Simulation summary

crystal, space group, case, functional, remark, result
InNbHf2C, P4/mmm, -, SG4, without LO-TO splitting, top zone-centre optical mode 664 1/cm
TaSc2C2, C2/c, -, DFT-PBEsol, -, enthalpy of formation -0.66 eV per atom
Hf2TiSnC4, P3m1, -, MACE-MPA-0+D3(BJ) (machine-learned potential), -, average volume per atom 14.7 Å³/atom
Si7Ge, P-43m, -, RPA@r2SCAN, -, "mixing enthalpy (reference states: Ge and Si, both in space group Fd-3m) -0.709 meV atom⁻¹"
NaGeSb, P63mc, "+2% biaxial strain in the (0001) plane, other dimensions held", PET-OMat-S (machine-learned potential), without LO-TO splitting, top zone-centre optical mode 210 1/cm
CdKSbCl6, P312, "-3% biaxial strain in the (0001) plane, other dimensions held", DFT-r2SCAN, -, avg. NN distance rNN 2.669 Å; shortest Cl–X distance (X in the first shell) 2.616 Å; maximum first-shell Cl–neighbour separation r_max 2.651 Å
BiSbOSe2, Cmc21, -, vdW-DF2, doubtful: it relaxed to a cell whose proportions differ from the given one's by over 8%, average volume per atom 26.8 Å³/atom
Ra3BaO4, Cmmm, -, optPBE-vdW, -, enthalpy of formation -2.63 eV per atom
Ti2ZrS4Se2, P3m1, -0.5% biaxial strain in the (0001) plane, rVV10, -, lowest zone-center optical phonon frequency (negative if imaginary) 25.00 1/cm
MnAlSi, I4mm, -, DFT-PBEsol, -, average volume per atom 11.9 Å³/atom
InAg2Ca, Fm-3m, -, DFT-PBEsol, -, enthalpy of formation -0.31 eV per atom
AlGaInSb3, Cm, -, B1WC, -, calculated Eg (direct) 0.945 eV